{"compound": "the reaction CH2C(O)CHC(CH2)O* → CH2C(O)CHC(CH)O* + H* on Rh(211)", "method": "harmonic transition-state theory on r2SCAN+rVV10//rev-vdW-DF2", "remark": "the same calculation in rev-vdW-DF2 missed its lab check on barriers; the slab's lower magnetic state isn't used", "log₁₀ of the forward rate constant kf (s⁻¹) at 200 °C": 8.4, "log₁₀ of the forward rate constant kf (s⁻¹) at 300 °C": 9.3, "log₁₀ of the forward rate constant kf (s⁻¹) at 400 °C": 9.8, "log10 of the reverse rate coefficient in s⁻¹ per surface site at 300 °C, for unit coverages of the reacting species": 6.6}
{"compound": "strontium-doped ZrO2 in the polar Pca2_1 phase, Sr on 6.25% of cation sites with compensating V_O on 3.12% of O sites", "system": "(001) film at 0% biaxial strain, one quasi-random Zr30Sr2O62 cell, single domain, axis 1 the long one and 3 along the polarization as counted from fluorite", "method": "GGA-PBEsol", "remark": "not checked against measurements", "elastic modulus C44 [GPa]": 76, "elastic modulus C55 [GPa]": 68, "elastic modulus C66 [GPa]": 94}
{"compound": "gas-phase dissociation tBuSH → CH3C(CH2)(CH3)SH + H", "system": "parent molecule: tert-butanethiol", "method": "PBE0-D3(BJ)//ωB97X-D3(BJ)", "remark": "not checked against measurements", "bond dissociation energy D_0 [eV]": 4.11}
{"compound": "SiCl3CH3 on Ni/Si-terminated NiSi(111)", "method": "r2SCAN+rVV10//rev-vdW-DF2", "remark": "the same calculation in rev-vdW-DF2 missed its lab check on binding energies", "G_ads (harmonic), 10 Pa, 200 °C [eV]": 0.74, "G_ads (harmonic), 10 Pa, 300 °C [eV]": 0.97, "G_ads (harmonic), 10 Pa, 400 °C [eV]": 1.21}
{"compound": "bare Si(111)-(2×2) surface with adatoms", "system": "neutral As atom on Si's site, 1.54 nm² cell", "method": "r2SCAN+rVV10", "remark": "this method missed its lab check", "segregation energy from the sixth atomic layer to an adatom's place (negative if favourable) [eV]": -0.74, "segregation energy from the sixth atomic layer to the top atomic layer (a site that bears an adatom) (negative if favourable) [eV]": -0.60, "segregation energy from the sixth atomic layer to the top atomic layer (a threefold site) (negative if favourable) [eV]": -1.44, "segregation energy from the 6th to the 2nd atomic layer, negative if favorable [eV]": -0.27, "segregation energy from the sixth atomic layer to the third atomic layer, negative if favourable [eV]": -0.24}
{"compound": "N on S's site beside N on S's site in the same plane in free-standing monolayer 2H-WS2", "method": "rev-vdW-DF2", "remark": "not checked against measurements", "E_f(q=0), references N2 gas and α-S [eV]": 2.95}
{"compound": "Cu2O(100) with 5.6 bridging OH per nm² (a model of copper's native oxide)", "system": "reaction Mo(MeCp)(CO)2(NO) → Mo(CO)2(NO)* + MeCp* (Mo(MeCp)(CO)2(NO) = dicarbonyl(methylcyclopentadienyl)(nitrosyl)molybdenum), 1.43 nm² cell, gas at 10 Pa", "method": "transition-state theory on r2SCAN+rVV10", "remark": "this method missed its lab check on sticking probabilities; with estimated vibrations", "log10 of the attempt frequency for reaction from the adsorbed state in s⁻¹ at 250 °C": 12.3, "base-10 logarithm of the unimolecular rate constant from the adsorbed state in s⁻¹ at 250 °C": -3.6}
{"compound": "the gas-phase dissociative ionization e⁻ + MoO2Cl(OH) → MoO2(OH)⁺ + Cl + 2 e⁻", "method": "B2GP-PLYP-D3(BJ)//ωB97X-D3(BJ)", "remark": "not checked against measurements", "thermodynamic threshold energy at 0 K [eV]": 13.11}
{"compound": "(101) surface of α-cristobalite SiO2 with a single-silanol density of 4.9 nm⁻²", "system": "C atom (in a molecule with no bond to the surface; bonded to H, O and 2 C) of intact adsorbed iPrOH, coverage 0.61 per nm²", "method": "r2SCAN ΔSCF on r2SCAN+rVV10 geometries", "remark": "its lab check passed, but had no case like this", "C 1s core ionization energy (relative to the vacuum level of the surface with no adsorbate, calibrated using one experimental peak) [eV]": 292.51}
{"compound": "gas-phase reaction Hf(NEt2)4 + NH3 → Hf(NH2)(NEt2)3 + HNEt2", "method": "transition-state theory on ωB97M(2)//PBE0-D3(BJ)", "remark": "not checked against measurements; the barrier from the reactants' complex may be much higher", "log10 k_eff (s⁻¹) per molecule at 100 Pa co-reactant pressure and 200 °C": -0.7, "log10 k_eff (s⁻¹) per molecule at 100 Pa co-reactant pressure and 300 °C": -0.2, "log10 k_eff (s⁻¹) per molecule at 100 Pa co-reactant pressure and 400 °C": 0.1}
{"compound": "Ir", "space_group": "Fm-3m", "system": "Rh on Ir's site at the coherent twin boundary on (111)", "method": "r²SCAN", "Bader charge on Rh at the site closest to the fault plane [e]": 0.11, "nearest-neighbour distance of Rh at the site closest to the fault plane [Å]": 2.72, "Bader charge of Rh far from the fault [e]": 0.14, "shortest interatomic distance to Rh at a site far from the fault [Å]": 2.72, "V_rel (far from the fault) [Å³]": -0.5}
{"compound": "reorganized amorphous Si3N4 surface with NH2 and NH terminations after HCl adsorption to a coverage of 0.9 nm⁻²", "system": "reaction HCl(g) → HCl(surface, split or whole), 1.16 nm² cell", "method": "r2SCAN+rVV10", "remark": "not checked against measurements; a rebuilt layer, which a real surface needn't reach; its edge-sharing tetrahedra may be unusually reactive; one patch of a glass that a learned potential made", "average reaction energy from zero to this coverage [eV]": -2.26}
{"compound": "gas-phase ion-pair formation e⁻ + GaMe3(OH2) → GaMe3⁻ + H2O⁺ + e⁻", "method": "ωB97M-V//ωB97X-D3(BJ)", "remark": "not checked against measurements", "thermodynamic threshold energy at 0 K [eV]": 13.06}
{"compound": "rutile-type TiO2", "system": "(001) film strained 25% of the way to the lattice of WO2, space group I-4, the ideal rutile cell's axes a ≤ b", "method": "r2SCAN+rVV10", "remark": "this method missed its lab check; its symmetry isn't settled; r2SCAN+rVV10 missed a lab check of how strain shifts anatase's soft mode; undoped rutile TiO2 comes out much too soft", "a-axis soft-mode frequency [cm^-1]": 104, "wavenumber of the soft transverse optical phonon polarised along b [cm^-1]": 104, "wavenumber of the soft transverse optical phonon polarised along c [cm^-1]": 119, "fractional soft-mode contribution to ε_ion along a": 0.33, "b-axis soft-mode contribution normalized to the b-axis ionic dielectric constant": 0.33, "fraction of the c-axis ionic permittivity due to the soft mode": 0.98}
{"compound": "wurtzite GaN", "space_group": "P63mc", "system": "Ca on Ga's site, charge -1, no free-carrier scattering, averaged over directions", "method": "PBEsol (partly with r2SCAN force constants) + T-matrix and Boltzmann transport", "remark": "the same calculation in r2SCAN missed its lab check on dopants that give free carriers; the defect's scattering is probably a little low", "defect concentration for a 10% reduction in lattice thermal conductivity at 300 K [cm^-3]": 1.1e+19, "defect concentration for a 50% reduction in lattice thermal conductivity at 300 K [cm^-3]": 1.5e+20}
{"compound": "[Cd(C4H4O6)(H2O)5] in aqueous solution", "system": "capped trigonal prismatic, singlet, ligand bound by 1 alcohol OH and 1 carboxyl O, protonated at alcohol O and coordinated alcohol O; ligand, in any protonation state: L-tartrate", "method": "B3LYP-D4/C-PCM with no outer waters", "O–H distance for the bond involving the most positive hydrogen atom [Å]": 0.971, "vibrational ZPE [kJ/mol]": 557.9, "co-ordination number of the cadmium centre": 7}
{"compound": "SiH3F on Si/Ti-terminated Ti5Si3(0001)", "method": "RPBE//rev-vdW-DF2", "remark": "the same calculation in rev-vdW-DF2 missed its lab check on binding energies; the program warned about an electronic state", "G_ads (harmonic), 10 Pa, 200 °C [eV]": -0.54, "G_ads (harmonic), 10 Pa, 300 °C [eV]": -0.28, "G_ads (harmonic), 10 Pa, 400 °C [eV]": -0.03}
{"compound": "clean m-ZrO2(-111)", "system": "surface Zr atom (bonded to 6 O, and to O of the adsorbate; 1.0 Å below the adsorbate-free surface's top heavy atom; one of 2 alike) beside intact adsorbed acetylacetone (enol), coverage 0.75 per nm²", "method": "HSE06 ΔSCF on r2SCAN+rVV10 geometries", "remark": "its lab check passed, but had no case like this; at best metastable, as a reacted form is lower; less sure for a transition metal in a compound", "ΔBE(Zr 3d5/2) vs. the substrate peak [eV]": 0.06}
{"compound": "parallel bilayer of BN midway between Ab Bc and Ab Ca stacking", "system": "sites lettered from the bottom, anions in capitals", "method": "optB86b-vdW", "remark": "not checked against measurements; sensitive to the choice of valence shells", "energy relative to Ab Bc stacking [meV per unit cell]": 4.41, "interlayer separation measured between the facing planes of atoms [Å]": 3.305}
{"compound": "amorphous oxide with a metal composition of In:Ga:Zn = 1:3:2", "system": "O atom (neighbours Ga at 1.82 Å (which has 3 O), Ga at 1.87 Å (4 O), Zn at 1.96 Å (4 O); 2.89 Å from the defect) at an O vacancy (charge +1; the missing O was bonded to 3 Ga; nearest metals Ga at 1.7 Å, Ga at 1.9 Å, Ga at 2.2 Å, Ga at 3.4 Å and Ga at 3.5 Å)", "method": "LAK on r2SCAN geometries", "remark": "a learned potential made the glass; this form is never the stable one in HSE06", "Ns↑ − Ns↓ in the atom's PAW sphere [electrons]": 0.004, "p-orbital spin population in the atom's PAW sphere [electrons]": 0.062}
{"compound": "low-density amorphous InGaZnO4 (5.53 g/cm³)", "system": "Ga atom (bonded to 4 O; 3.48 Å from the defect) at interstitial H (charge -1; as a hydroxyl; nearest metals Zn at 2.3 Å, In at 2.5 Å, In at 2.6 Å, In at 3.0 Å and Ga at 3.5 Å)", "method": "r²SCAN", "remark": "not checked against measurements; a learned potential made the glass; metals trap two of the electrons, and in HSE06 such forms are almost never as stable as charge +1; includes a lasting rearrangement of the glass; without the cell's charged background, about 0.2 eV higher per unit of positive charge; with the core hole its sign may differ", "initial-state Ga 1s core-level binding energy shift relative to the Ga average in the defect-free film [eV]": 0.15, "Ga 1s binding energy shift without final-state effects, relative to the same atom in the absence of the defect [eV]": -0.07}
{"compound": "gas-phase oxidative-addition pathway from RhCl(PF3) + HCl to RhHCl2(PF3)", "method": "PBE0-D3(BJ)//ωB97X-D3(BJ)", "remark": "the same calculation in ωB97M-V missed its lab check on activation energies", "enthalpic barrier at 298 K from infinitely separated reactants along the triplet reaction path [kJ/mol]": 17.8}
{"compound": "clean (110) facet of W", "system": "reaction [S]* + HfCp(OMe)3 → OMe* + [S]Hf(C5H5)(OMe)2 (HfCp(OMe)3 = (cyclopentadienyl)trimethoxohafnium) at a full inhibitor layer of butanethiol (bound by BuSH → C4H9* + S* + ½ H2; 2.7 per nm²), 1.48 nm² cell", "method": "optB88-vdW//r2SCAN+rVV10", "remark": "not checked against measurements", "net reaction energy with reactants and products at infinite separation [eV]": 3.81}
{"compound": "splitting of CH3N(CH3)CH2CN(CH2)CH3* into CH3N(CH2)CCH2* and N(CH3)2* on the NiSi2(111) surface with silicon as the outermost layer", "method": "r2SCAN+rVV10//rev-vdW-DF2", "remark": "not checked against measurements", "reaction energy at infinite separation of the adsorbed species [eV]": -0.50}
{"compound": "OH- and H-passivated Ge(100)-2×1 (one of each per dimer, OH lining one side of the row and H the other)", "system": "surface O atom (bonded to H and Ge; level with the surface's top heavy atom; one of 4 alike)", "method": "r2SCAN ΔSCF on r2SCAN+rVV10 geometries", "O 1s binding energy (referenced to the vacuum level, calibrated to one measured line) [eV]": 536.06}
{"compound": "Zn_Al near the a-Al2O3/a-InGaZn4O7 interface", "system": "0.9 Å into the amorphous Al2O3 from interface 1, at a site bonded to 4 O", "method": "HSE", "remark": "one site in one model; the glass itself may hold the carrier; this method missed its lab check; includes rebonding", "vertical trap level ET − EV(a-InGaZn4O7) for charge 0 → -1 [eV]": 2.54, "reorganisation energy released in charge state -1 after vertical charge transition from 0 [eV]": 1.91, "mass-weighted displacement ΔQ between charge states 0 and -1 [amu^½ Å]": 8.9}
{"compound": "gaseous SiMe2(OtBu)", "system": "name: (tert-butoxo)dimethylsilicon", "method": "ωB97M-V//ωB97X-D3(BJ)", "Si 3p contribution to the orbital occupied by the extra electron at the optimized anion geometry [%]": 51, "Si 3s contribution to the orbital occupied by the extra electron at the optimized anion geometry [%]": 20, "C 2p contribution to the orbital occupied by the extra electron at the optimized anion geometry [%]": 8, "H 1s contribution to the orbital occupied by the extra electron at the optimized anion geometry [%]": 7, "O 2p contribution to the orbital occupied by the extra electron at the optimized anion geometry [%]": 7, "proportion of the added electron's orbital lying outside the occupied shells of the free atoms at the optimized anion geometry [%]": 5}
{"compound": "gas-phase dissociation HfCl4(thf)⁺ → HfCl3(thf) + Cl⁺", "system": "thf: tetrahydrofuran", "method": "ωB97M-V//ωB97X-D3(BJ)", "remark": "not checked against measurements", "dissociation energy at 0 K [eV]": 8.51}
{"compound": "CH2CN* → CHCN* + H* on the Al-terminated RuAl(100) surface", "method": "r2SCAN+rVV10//rev-vdW-DF2", "remark": "the same calculation in rev-vdW-DF2 missed its lab check", "activation energy (Ea) relative to the adsorbed reactant state [eV]": 1.51}
{"compound": "clean TiN(100)", "system": "inhibitor layer of acetic acid (bound by AcOH → C2H3O2* + ½ H2), 1.78 nm² cell", "method": "rev-vdW-DF2//r2SCAN+rVV10", "remark": "r2SCAN+rVV10 missed its lab check on layers' densities and losses", "incremental reaction energy per molecule from 3.9 to 4.5 molecules per nm² [eV]": -2.24, "incremental reaction energy per molecule from 4.5 to 5 molecules per nm² [eV]": -2.25, "incremental reaction energy per molecule from 5 to 5.6 molecules per nm² [eV]": -2.24, "incremental reaction energy per molecule from 5.6 to 6.2 molecules per nm² [eV]": 0.72}
{"compound": "non-polar orthorhombic (Pbcn) Hf0.5Zr0.5O2 with Al on 12.5% of the cation sites and F on 6.25% of the anion sites", "system": "stress-free, one quasi-random Hf14Zr14Al4O60F4 cell", "method": "r2SCAN+rVV10", "effective coordination number of aluminum": 5.6, "average bond length lav of Al [Å]": 1.898, "effective coordination number of hafnium": 5.8, "average bond length lav of Hf [Å]": 2.084, "effective coordination number of zirconium": 6.5, "average bond length lav of Zr [Å]": 2.141}
{"compound": "amorphous oxide with a metal composition of In:Ga:Zn = 10:1:1", "system": "In atom (with a share of the trapped electrons; neighbours O at 2.12, 2.16, 2.16 and 2.16 Å; nearest metal Ga at 2.81 Å; 5.45 Å from the defect) at interstitial H (charge -1; as a hydroxyl; nearest metals In at 2.6 Å, Ga at 2.7 Å, In at 2.7 Å, In at 2.7 Å and In at 2.8 Å)", "method": "r²SCAN", "remark": "a learned potential made the glass; it may ionize in a larger cell; metals trap two of the electrons, and in HSE06 such forms are almost never as stable as charge +1", "gain ΔNs in sphere-integrated s-state occupation, referenced to the same atom in the defect-free system": 0.06}